Computed values

Compound & Space group & System & Theory & Remark & Result \\
\hline
4H-SiC & P63mc & Ge on Si's site next to a vacancy of C, 4H polytype, charge +1, spin 1/2, on the hexagonal site of Si and the quasi-cubic site of C, about Cs symmetry, nucleus: C with 4 Si at 1.86 to 1.89 Å, 1.86 Å from the atom with the most spin, mean of 2 alike & r2SCAN on HSE06 geometries & in a test radical the isotropic part was over 25% off the all-electron value & isotropic ¹³C hyperfine coupling constant 17.7 MHz; dipolar part of the ¹³C hyperfine interaction, (A∥ − A$_{iso}$)/2 2.53 MHz \\
beta-Si3N4 & P63/m & C on Si's site next to a vacancy of N, charge -2, spin 1/2, on the N site with 3 Si at a mean 1.74 Å, about C1 symmetry, nucleus: C with 2 N at 1.45 to 1.47 Å and 1 Si at 1.97 Å, part of the defect and with the most spin & DD-PBE0 on HSE06 geometries & - & isotropic ¹³C hyperfine coupling constant 200 MHz; dipolar part of the ¹³C hyperfine interaction, (A∥ − A$_{iso}$)/2 73.6 MHz; Voronoi spin population of the atom 0.696 electrons \\
diamond (carbon) & - & arsenic-vacancy complex (AsC–VC), charge +1, spin 1, about D3d symmetry, nucleus: C with 4 C at 1.53 to 1.55 Å, 2.44 Å from the atom with the most spin, mean of 12 alike & PBEsol on HSE06 geometries & - & isotropic ¹³C hyperfine coupling constant 2.45 MHz; dipolar part of the ¹³C hyperfine interaction, (A∥ − A$_{iso}$)/2 1.27 MHz; Voronoi spin population of the atom 0.018 electrons \\
silicon (Si) & - & carbon–chromium complex (C$_{\mathrm{Si}}$–Cr$_{\mathrm{i}}$), charge 0, spin 2, about Cs symmetry, nucleus: C with 3 Si at 1.91 to 1.94 Å and 1 Cr at 2.08 Å, part of the defect, 2.08 Å from the atom with the most spin & PBEsol on HSE06 geometries & rough, as it's sensitive to the k-mesh & isotropic ¹³C hyperfine coupling constant -2.19 MHz; dipolar part of the ¹³C hyperfine interaction, (A∥ − A$_{iso}$)/2 -1.34 MHz \\